formula & symmetry & case & theory & average electron effective mass [m_e] \\
\hline
NaMn2AuAs2 & I4mm & - & r2SCAN+rVV10 & 0.73 \\
2H-LiNbS2 & - & - & r2SCAN+rVV10 & 0.61 \\
delafossite CuGaO2 & R-3m & - & r²SCAN & 0.50 \\
tetragonal ScNbIr2Bi2 & I-42d & - & r2SCAN+rVV10 & 0.51 \\
orthorhombic NaCaIBr2 & Cmcm & carriers: both & HSE06 with spin-orbit coupling where it matters & 0.33 \\
Na2Sn2O3 & I213 & - & r²SCAN & 0.46 \\
monoclinic Tl2Mn2ThSe5 & C2/m & - & r²SCAN & 3.29 \\
monoclinic Y2Br2Cl & C2/m & - & r²SCAN & 1.69 \\
tetragonal AgHg2AlSe4 & I-42m & - & r2SCAN+D4 & 0.08 \\
orthorhombic Lu3GaO6 & Cmc21 & - & r²SCAN & 0.42 \\
monoclinic SrTeI & P21/c & - & r2SCAN+rVV10 & 0.51 \\
orthorhombic MgGeN2 & Pmc21 & - & r²SCAN & 0.24 \\
monoclinic Cs2AgGeCl5 & Cm & - & r²SCAN & 0.54 \\
triclinic Pb2HgBr6 & P-1 & - & r²SCAN & 1.41 \\
cubic Tl2MnVI6 & Fm-3m & - & r2SCAN+rVV10 & 0.59 \\
tetragonal CaSnN2 & I-42d & - & r²SCAN & 0.28 \\